Simulation summary

crystal; system; method; remark; result
interstitial O atom beneath the ScSi(010) surface with Sc termination; cell axes with c < a < b, O density 1.7 nm⁻², best site 2.15 to 4.3 Å into the slab; rev-vdW-DF2; run without spin, though it may be magnetic; "O height above the topmost atoms of the clean surface -3.89 Å; shortest O–Sc distance 2.12 Å; shortest O–Si distance 2.51 Å; Bader net atomic charge Q(O) -1.34 e"
subsurface interstitial O under the Al/Ru-terminated RuAl(110) surface; 1.3 O atoms/nm², most stable site 2.15 to 4.3 Å deep; rev-vdW-DF2; -; "O height above the topmost atoms of the clean surface -4.16 Å; shortest O–Al distance 1.82 Å; shortest O–Ru distance 2.16 Å; Bader net atomic charge Q(O) -1.39 e"
interstitial O atom beneath the NbSi2(10-12) surface with Si termination; 10 O* per cell, areal density 9.8 nm⁻², weakest-binding one moved to its minimum-energy site 2.15–4.3 Å under the surface, other O* staying adsorbed; rev-vdW-DF2; the layer reconstructs the surface, and other reconstructions may be lower; "O height above the topmost atoms of the clean surface -3.36 Å; shortest O–Si distance 1.73 Å; shortest O–Nb distance 2.29 Å; distance d_O–O to the nearest neighbouring O of the overlayer 4.22 Å; Bader net atomic charge Q(O) -1.66 e"
transition-state structure for O diffusing into Al3Ta(110) (Al termination); O areal density 1.4 × 10¹⁴ cm⁻², lowest-energy subsurface site no deeper than 2.15 Å ↔ lowest-energy site at 2.15–5 Å depth; rev-vdW-DF2; -; "O height above the topmost atoms of the clean surface -1.03 Å; shortest O–Al distance 1.85 Å; shortest O–Ta distance 2.07 Å; Bader net atomic charge Q(O) -1.73 e"